Simulation summary

We ran r2SCAN+U on NiP2O7 (P21) and found that its energy of formation is -1.80 eV per atom.
We ran r2SCAN+rVV10 on HfK₃Sc₂Te₆ (C2/m, no. 12) and found that its states at the Fermi level per eV per atom of its element (Sc 3d) is 1.24, its states at the Fermi level per eV per atom of its element (Hf 5d) is 1.80, its states at the Fermi level per eV per atom of its element (Te 5s) is 0.005 and its states at the Fermi level per eV per atom of its element (Te 5p) is 0.070.